With r2SCAN, we obtain for a neutral vacant La site (Va_La) in B2LaRh3 (P6/mmm, no. 191) (supercell of 36 atoms) a mean outward shift of the defect site's first shell of neighbours of -0.038 Å and a largest shift of a host atom of 0.505 Å.
Calculations on a neutral vacant Hf site (Va_Hf) in ordered Hf0.5Ti0.5O2 (C2/m, no. 12) (supercell of 36 atoms) with PBEsol yield a mean outward shift of the defect site's first shell of neighbours of 0.262 Å and a largest shift of a host atom of 1.372 Å.
With r2SCAN, we obtain for a neutral vacant Ga site (Va_Ga) (site 1 of 2) in AlGa2Sb3 (P3m1, no. 156) (supercell of 24 atoms) a mean outward shift of the defect site's first shell of neighbours of -0.216 Å and a largest shift of a host atom of 0.262 Å.
With r2SCAN, we obtain for a neutral vacant As site (Va_As) in As2CaMg2 (P-3m1, no. 164) (supercell of 30 atoms) a mean outward shift of the defect site's first shell of neighbours of -0.020 Å and a largest shift of a host atom of 0.158 Å.
With rev-vdW-DF2, we obtain for a neutral vacant Mo site (Va_Mo) (site 1 of 4) in ordered MoSe0.25Te1.75 (Pm, no. 6) (supercell of 24 atoms) a mean outward shift of the defect site's first shell of neighbours of -0.048 Å and a largest shift of a host atom of 0.429 Å.
With PBEsol, we obtain for a neutral vacant Ti site (Va_Ti) (site 1 of 2) in ordered Zr0.25Ti0.75Si2 (Cm, no. 8) (supercell of 24 atoms) a mean outward shift of the defect site's first shell of neighbours of -0.067 Å and a largest shift of a host atom of 0.143 Å.
Calculations on a neutral Zr vacancy in ZrTiSi2 (Pmc21) (32-atom cell) with PBE yield a mean outward shift of the defect site's first shell of neighbours of -0.123 Å and a largest shift of a host atom of 0.162 Å.
With rev-vdW-DF2, we obtain for a neutral Mg-on-In antisite (Mg_In) in In2MgSe4 (R-3m, no. 166) (supercell of 28 atoms) a mean outward shift of the defect site's first shell of neighbours of -0.045 Å and a largest shift of a host atom of 0.073 Å.
With PBE, we obtain for a neutral vacant Si site (Va_Si) in NbSi2 (P3_212, no. 153) (supercell of 27 atoms) a mean outward shift of the defect site's first shell of neighbours of -0.025 Å and a largest shift of a host atom of 0.097 Å.
With PBEsol, we obtain for a neutral Al-on-Si antisite (Al_Si) in AlCNbSi (R3m, no. 160) (supercell of 28 atoms) a mean outward shift of the defect site's first shell of neighbours of -0.009 Å and a largest shift of a host atom of 0.066 Å.
With PBE, we obtain for a neutral Ga-on-Al antisite (Ga_Al) in AlGa2InO6 (R3, no. 146) (supercell of 40 atoms) a mean outward shift of the defect site's first shell of neighbours of 0.061 Å and a largest shift of a host atom of 0.073 Å.
With PBEsol, we obtain for a neutral Al vacancy (site 2 of 2) in Cd3Al2SnO8 (Cm) (28-atom cell) a mean outward shift of the defect site's first shell of neighbours of 0.218 Å and a largest shift of a host atom of 0.420 Å.
With PBE, we obtain for a neutral In-on-Bi antisite (In_Bi) in BiIn5 (R-3m, no. 166) (supercell of 24 atoms) a mean outward shift of the defect site's first shell of neighbours of -0.111 Å and a largest shift of a host atom of 0.117 Å.
Calculations on a neutral Ge-on-Si antisite (Ge_Si) (site 4 of 5) in C6GeSi5 (P3m1, no. 156) (supercell of 48 atoms) with PBEsol yield a mean outward shift of the defect site's first shell of neighbours of 0.063 Å and a largest shift of a host atom of 0.072 Å.
With PBEsol, we obtain for a neutral vacant C site (Va_C) (next to 3 Si and 1 Sn) in ordered Sn0.2Si0.8C (I-4, no. 82) (supercell of 30 atoms) a mean outward shift of the defect site's first shell of neighbours of -0.053 Å and a largest shift of a host atom of 0.282 Å.
With PBE+D3(BJ), we obtain for a neutral Sn-on-Se antisite (Sn_Se) (site 2 of 3) in HfSSe3Sn (P3m1, no. 156) (supercell of 24 atoms) a mean outward shift of the defect site's first shell of neighbours of 0.039 Å and a largest shift of a host atom of 0.163 Å.